When platinum substituting for palladium in CaPd₂Zn₂ (space group P4/mbm) (1 out of 12) is calculated with GGA-PBEsol, the substitution energy is -0.34 eV. We ran r²SCAN on a neutral Ti vacancy in TiTa3 (space group P4/mmm) (32-atom cell) and found that its density of states within about 0.4 eV of the Fermi level is 1.286 states/eV per atom. When Al substituting for Mn in MnBiAsO5 (space group P-1) (1 in 4) is calculated with HSE, the calculated gap between filled and empty levels is 0.061 eV and the largest spin moment on one atom is 4.588 μB. When the (110) surface of HfNbMn2 (space group Fm-3m) (8.7 Å film) is calculated with r²SCAN, the density of states within about 0.2 eV of the Fermi level is 0.807 states/eV per atom, the spin polarisation near the Fermi level is -54.05 % and the largest spin moment on one atom is 2.929 μB.